Computed values

With r²SCAN, we obtain for HfSiO4 (I41md) a hole mass (harmonic mean over directions) of 1.727 m_e. With PBE, we obtain for Mg2CdZnO4 (P3m1) a hole mass (harmonic mean over directions) of 0.973 m_e, a shear modulus (Hill average) of 34.22 GPa, a Young's modulus (Hill average) of 93.00 GPa, an elastic constant C11 of 156.6 GPa and an elastic constant C12 of 84.25 GPa. Calculations on an atomically thin sheet of 3R-tungsten disulphide (2 monolayers) with LDA (VWN) yield a hole mass (harmonic mean over directions) of 0.894 m_e. Calculations on SrCa2F6 (Immm) with PBE+D3(BJ) (remark: doubtful) yield a hole mass (harmonic mean over directions) of 2.188 m_e.